Calculated properties

GaN (gallium nitride), gold interstitial, charge +2, spin 1/2, about Cs symmetry, nucleus: Ga with 4 N at 1.94 to 1.96 Å, 3.24 Å from the atom with the most spin / PBEsol on HSE06 geometries / ⁶⁹Ga nuclear quadrupole coupling eQV_zz/h: 2.74 MHz / spin density integrated over the atom's Voronoi cell: -0.001 electrons